Computed values

Task: estimate the r2SCAN+rVV10 result for W_5 on bare wz-ZnO(10-10) (putative global minimum, unreacted with the surface) (remark: this method missed its lab check; a larger cell may hold a lower, longer shape; rests on an intact structure that is metastable against reacting with the surface).
Answer: energy gain per atom on clustering of isolated adatoms (positive if clustering is favourable) 2.69 eV, single-atom removal energy, referenced to an isolated adatom on the surface 3.68 eV, energy per atom above the bulk-metal reference 2.93 eV, E_bind per atom, free-atom reference (positive = stable) 5.42 eV and energy cost of dividing into two surface-bound clusters with 3 and 2 atoms 3.77 eV

Q: What does rev-vdW-DF2 give for a pseudomorphically strained Rh thin film on an adsorbate-free W-terminated WC(0001) substrate (remark: the same calculation in r2SCAN+rVV10 missed its lab check on wetting)?
A: The energy per atom to add ML 1, referenced to strain-free bulk metal (negative if wetting) is -0.96 eV, the layer 2 addition energy per atom, relative to the equilibrium bulk metal is 0.55 eV, the layer 3 addition energy per atom, relative to the equilibrium bulk metal is 0.21 eV, the change in surface energy on adding the first monolayer, relative to the bulk metal is -2.10 J/m² and the first-layer binding energy per atom with respect to isolated gas-phase atoms (positive if bound) is 7.07 eV.

Q: What does CCSD(T)//ωB97X-D3(BJ) give for gaseous B(PH3) (name: (phosphine)boron) (remark: not checked against measurements; spin-contaminated)?
A: The VDE of the anion is 1.06 eV.

Task: estimate the rev-vdW-DF2 result for the reaction Ni(Me-amd)2* → Ni(CH3NC(CH3)NCH2)(Me-amd)* + H* on Ni-terminated δ-Ni2Si(100) (axes b < a < c) (Me-amd: N,N'-dimethylacetamidinate) (remark: this method missed its lab check).
Answer: Ea from the adsorbed reactant 0.77 eV and transition-state energy referenced to the vapour-phase reactant -3.58 eV

Task: estimate the r²SCAN result for an O atom (neighbours Zn at 1.92 Å (which has 3 O), Zn at 1.94 Å (4 O), Zn at 2.00 Å (4 O), Zn at 2.15 Å (5 O); 3.61 Å from the defect) at an O vacancy (charge +1; the missing O was bonded to 5 Zn; nearest metals Zn at 2.2 Å, Zn at 2.2 Å, Zn at 2.3 Å, Zn at 2.4 Å and Zn at 2.7 Å) in amorphous Ga-Zn-O with Ga:Zn = 1:5 (remark: not checked against measurements; a learned potential made the glass; it may ionize in a larger cell; this form is never the stable one in HSE06).
Answer: ¹⁷O a_iso -38.5 MHz, smallest-magnitude principal value of the ¹⁷O hyperfine tensor -29.0 MHz, ¹⁷O hyperfine tensor eigenvalue of second-largest magnitude -29.2 MHz and ¹⁷O hyperfine coupling Azz (largest-magnitude principal value) -57.2 MHz

Q: What does optB88-vdW//rev-vdW-DF2 give for surface-bound SiN on aluminum-terminated Al3Ta(110) (remark: the same calculation in rev-vdW-DF2 missed its lab check)?
A: The E_form (ref. NH3(g), SiH4(g), H2(g)) is -0.58 eV.

Q: What does r2SCAN on r2SCAN+rVV10 geometries give for a Cl atom (in Al2Cl5; bonded to Al, and to Cu of the surface; one of 2 alike) of reacted Al2Cl6 (split into Al2Cl5 (on Cu) and Cl (on Cu)) on bare Cu(111) (coverage 1.14 per nm²) (remark: other products may be lower)?
A: The ground-state QTAIM charge of Cl is -0.75 e, the atoms-in-molecules (AIM) charge on Cl with the core vacancy present and its charge counted is -0.07 e, the screening electrons gained by the adsorbate with the core hole (Bader count, which overstates charge transfer) is 0.71 and the difference between the highest and lowest initial-state Cl 2p3/2 shifts of like atoms is 0.14 eV.

Q: What does rev-vdW-DF2 give for CH3OH_ads on rhodium (211) (remark: this method missed its lab check)?
A: The energy of adsorption (negative = exothermic) is -0.82 eV and the E_form (ref. CH4(g), H2O(g), H2(g)) is 0.35 eV.

Task: estimate the LAK on r2SCAN geometries result for an O atom (bonded to 1 In and 3 Zn; 3.84 Å from the defect) at interstitial H (charge +1; as a hydroxyl; nearest metals Ga at 2.4 Å, In at 2.6 Å, In at 2.6 Å, Zn at 2.7 Å and Zn at 2.9 Å) in amorphous mixed oxide of indium, gallium and zinc in the atomic proportions 1:3:6 (remark: such values missed their lab check; a learned potential made the glass).
Answer: NQCC C_Q for ¹⁷O 1.40 MHz

Q: What does HSE give for P on N's site next to interstitial H in wurtzite GaN (P63mc) (charge 0, spin 1/2, about Cs symmetry, nucleus: Ga with 3 N at 1.93 to 1.94 Å and 1 P at 2.27 Å, 3.95 Å from the atom with the most spin) (remark: this charge is never the stable one; the isotropic part lacks core polarization)?
A: The ⁶⁹Ga isotropic hyperfine coupling is 671 MHz and the ⁶⁹Ga anisotropic hyperfine parameter b (A∥ = a + 2b) is 47.9 MHz.

Q: What does scalar-relativistic r2SCAN give for an isolated Ga⁰–Kr⁰ atom pair (spin treatment: unrestricted, state: lowest found)?
A: The total spin squared ⟨S²⟩ at an interatomic distance of 0.6 Å is 3.77, the total spin squared ⟨S²⟩ at an interatomic distance of 0.7 Å is 0.78, the total spin squared ⟨S²⟩ at an interatomic distance of 0.8 Å is 0.77, the total spin squared ⟨S²⟩ at an interatomic distance of 0.9 Å is 0.76, the total spin squared ⟨S²⟩ at an interatomic distance of 1 Å is 0.76 and the total spin squared ⟨S²⟩ at an interatomic distance of 1.1 Å is 0.76.

Q: What does r2SCAN on HSE06 geometries give for the C_i–C_Si complex in diamond cubic silicon (charge 0, spin 1, about D2d symmetry, nucleus: Si with 4 Si at 2.34 to 2.36 Å, 3.95 Å from the atom with the most spin, mean of 4 alike)?
A: The atomic spin population (Voronoi partitioning) is -0.001 electrons.

Q: What does harmonic transition-state theory on rev-vdW-DF2 give for the reaction NH2* + O* → NH* + OH* on Al-terminated γ-TiAl(110) (remark: this method missed its lab check on barriers; the saddle has no imaginary mode on a rigid slab; a lower minimum lies just before the saddle)?
A: The log10 of the forward rate constant in s⁻¹ at 200 °C, per site at unit coverages is 2.6, the log10 of the forward rate constant in s⁻¹ at 300 °C, per site at unit coverages is 4.4 and the log10 of the forward rate constant in s⁻¹ at 400 °C, per site at unit coverages is 5.6.

Task: estimate the r²SCAN result for the fcc Cu(111) / fluorite PtAl2(110) junction (listed from the bottom up, matched at 14:3 surface cells, strained by up to 2.4%, each crystal's close-packed rows turned from the last one's by 4°) (remark: an idealized interface).
Answer: d⊥ between lower Cu and upper PtAl2 2.17 Å, nearest-neighbor Cu-Al separation between the lower Cu and the upper PtAl2 2.50 Å and nearest-neighbor Cu-Pt separation between the lower Cu and the upper PtAl2 2.56 Å

Task: estimate the PBE0-D3(BJ)//ωB97X-D3(BJ) result for the gas-phase dissociation TeCl(NMe2) → Te(NMe2) + Cl (remark: not checked against measurements).
Answer: bond dissociation energy at 0 K 2.74 eV

Q: What does TASK on r2SCAN geometries give for the P-4m2 phase of Si3Ge with boron substituted for 2.08% of its germanium atoms (2.5×10²⁰ dopants per cm³) (ordered alloy phase, periodic dopants in the neutral charge state, undoped r2SCAN lattice vectors, spin-orbit effects omitted) (remark: the same calculation in HSE06 missed its lab check)?
A: The rigid-band optical mass of the undoped host at the same hole density is 0.286 m0 and the unscreened ħω_p (undoped host, rigid bands, same hole concentration) is 1.10 eV.

Q: What does r2SCAN + T-matrix and Boltzmann transport give for a vacancy on P's site in zinc-blende GaP (F-43m) (charge +3, no free-carrier scattering, 1e20 defects/cm³) (remark: this method missed its lab check on dopants that give free carriers; the defect's scattering is probably a little low; a lower structure may have been missed; this charge state may not be the stable one)?
A: The lattice thermal conductivity suppression (1 − κL/κL,0) at 300 K is 74 % and the 1/κ_defective − 1/κ_pristine at 300 K is 27 m K/kW.

Task: estimate the PW6B95-D3(BJ)//ωB97X-D3(BJ) (ωB97X-V for some structures) result for the gas-phase oxidative addition MoCp(CO)(NO) + HCl → MoHCpCl(CO)(NO) (remark: the same calculation in ωB97M-V missed its lab check on activation energies).
Answer: enthalpy of activation at 298 K (singlet pathway, from separated reactants) -62.8 kJ/mol

Task: estimate the ωB97X-D3(BJ) result for the gas-phase formation of Ni(CH2CHCH2)(SiH3) and CH3CHCH2 from Ni(CH2CHCH2)2 and SiH4 by silylation.
Answer: Ni-Si distance (new bond, first product) 2.24 Å, BO_Mayer(Ni–Si) of the new bond in product 1 0.82, partial atomic charge (Hirshfeld) on Ni in product 1 0.12 e, newly formed H–C bond distance in product 2 1.10 Å and Mayer bond order (MBO) of the newly formed H–C bond in the second product 0.96

Task: estimate the r²SCAN result for an O atom (bonded to 1 In and 3 Ga; 2.81 Å from the defect) at interstitial H (charge -1; as H on metal; nearest metals Ga at 1.5 Å, In at 1.9 Å, In at 3.1 Å, Ga at 3.2 Å and Ga at 3.2 Å) in amorphous In-Ga oxide (In:Ga = 1:1) (remark: such values missed their lab check; a learned potential made the glass; usually not the lowest form at this charge).
Answer: NQCC C_Q for ¹⁷O -2.69 MHz and electric-field-gradient (EFG) asymmetry η 0.79

Q: What does DD-r2SCAN give for the V_Zr defect in m-zirconia (net magnetization 0 μB (q = -2), 1 μB (q = -3), metastable geometry for q = -2) (remark: one charge is never the lowest (negative U))?
A: The mass-weighted lattice relaxation ΔQ between the -2 and -3 charge states is 5.47 amu^½ Å and the maximum atomic displacement between charge states -2 and -3 is 0.96 Å.

Task: estimate the GGA-PBEsol result for the band of the C-H stretch of CH3 bonded to O (one mode per cell) at the reacting site after the step O-H* + Hf(MeCp)2Me(OMe) → O-Hf(MeCp)2(OMe)* + CH4 on hydroxylated (0001) surface of α-Al2O3 at a bridging OH coverage of 15.3 nm⁻² (cell area 1.4 nm²) (remark: not checked against measurements; the product may have lower forms).
Answer: out-of-plane IR intensity per cell 18 km/mol

Task: estimate the HSE06+rVV10 on r2SCAN+rVV10 geometries result for single rhodium adatom on suspended monolayer WS2 (1H polytype) without defects (remark: the same calculation in r2SCAN+rVV10 missed its lab check).
Answer: adsorption energy at the most stable site, relative to the isolated atom (positive = bound) 2.38 eV and ETS − E_free atom for penetration through the sheet 2.27 eV

Q: What does ωB97X-D3(BJ) give for the transition state of the gas-phase reaction MoCl5 + Si(OH)2(OSiH3)2 → Mo(OSi(OH)(OSiH3)2)Cl4 + HCl (doublet path; second reactant: a molecular model of a geminal silanol; surface modeled: silica)?
A: The incipient H–Cl bond distance is 1.49 Å and the forming-bond H-Cl Mayer BO is 0.58.

Q: What does r2SCAN+rVV10 give for a C atom (in C8H8O2Ru; bonded to 2 H and 2 C; one of 2 alike) of reacted tricarbonyl(1,3-cyclohexadiene)ruthenium (split into C8H8O2Ru (on Mo and O) and CO (on Mo)) on half-monolayer (2×1) phase of O in triply coordinated sites on Mo(110) (coverage = 0.89/nm2) (remark: other products may be lower)?
A: The shortest C–H bond length is 1.09 Å, the longest C–H bond length is 1.10 Å, the shortest C–C bond length is 1.51 Å, the longest C-C bond distance is 1.54 Å and the z − z(top heavy atom of the adsorbate-free surface) is 3.0 Å.

Q: What does r2SCAN+rVV10 give for one hafnium atom on an unsupported 1T-PtS2 monolayer with two sulfur vacancies, one on each side, at the closest possible distance (at the lowest-energy site) (remark: a lower state that displaces an atom of the sheet isn't counted; a site away from the opening is lower)?
A: The perpendicular distance from the mid-plane of the sheet is 0.80 Å, the Bader charge on the Hf atom is 2.12 e, the Hirshfeld magnetic moment of Hf is 0.00 Bohr magnetons, the net spin magnetization is 0 Bohr magnetons, the shortest Hf–S distance d_min is 2.45 Å and the shortest Hf–Pt distance d_min is 2.56 Å.

Q: What does CCSD(T)//PBE0-D3(BJ) give for the gas-phase reaction TiCl3(NHEt) → TiCl3 + NHEt (remark: not checked against measurements)?
A: The bond dissociation enthalpy, ΔH_298 is 333.3 kJ/mol.

Task: estimate the transition-state theory on r2SCAN+rVV10 (no better than guessing on published processes) result for the initial uptake of RuO4 after the inhibitor methanethiol (100 Pa; a layer with a one-molecule gap in each cell wherever it stays) on adsorbate-free Cu(111) against model SiOCH (methylated a-SiO2, 2.8 Si-bound CH3 and 1.4 OH per square nanometre) (at 10 Pa precursor) (remark: this method missed its lab check on sticking probabilities; first steps on ideal surfaces, not a film's selectivity; one patch of a glass that a learned potential made; the slab may have a lower form; this approach missed its lab check on selectivity).
Answer: base-10 logarithm of the uptake rate on Cu(111) relative to SiOCH at 150 °C 13.2

Q: What does GGA-PBEsol give for wurtzite AlN with hafnium substituted on 6.25% of cation sites and a compensating cation-vacancy concentration of 2.08% of cation sites ((0001) film, in-plane biaxial strain 0%, a single quasi-random Al44Hf3N48 configuration) (remark: the same calculation in r2SCAN+rVV10 missed its lab check)?
A: The optical dielectric constant normal to the c-axis is 4.78 and the ε∞ parallel to c is 5.02.

Q: What does LAK give for the tungsten cobalt boride W3CoB3 (Cmcm) (r2SCAN-relaxed structure, a < b < c)?
A: The a-axis ρ₀λ figure of merit in the constant-mean-free-path approximation is 17.1 ×10⁻¹⁶ Ω m², the b-axis ρ₀λ figure of merit in the constant-mean-free-path approximation is 25.7 ×10⁻¹⁶ Ω m², the (ρ₀λ)_c, constant mean free path is 13.2 ×10⁻¹⁶ Ω m² and the product of bulk resistivity and electron mean free path ρ0λ (constant λ, conductivity averaged over directions) is 17.3 ×10⁻¹⁶ Ω m².

Q: What does HSE give for regular network In-O bond near the interface of a-InGaZn4O7 with an a-HfO2 overlayer (0.7 Å into the amorphous InGaZn4O7 from interface 2, total charge 0, reaction: among the atoms of In-O + H2O, a step that breaks Zn-O, O-Hf, Hf-O, Hf-O and O-H and forms In-O, Zn-O, Hf-O and O-H) (remark: one path at one site in one model; a more direct path may be much lower; not checked against measurements)?
A: The forward activation energy is 0.56 eV and the reverse reaction barrier is 0.44 eV.

Task: estimate the GGA-PBEsol result for wurtzite Ga0.75Sc0.25N with Y on 8.33% of the cation sites (stress-free, one quasi-random Ga32Sc12Y4N48 cell, single domain) (remark: not checked against measurements).
Answer: piezoelectric stress coefficient e33 1.95 C/m², piezoelectric stress coefficient e31 -0.56 C/m², piezoelectric stress coefficient e15 -0.29 C/m² and clamped-film piezoelectric coefficient e31,f -1.63 C/m²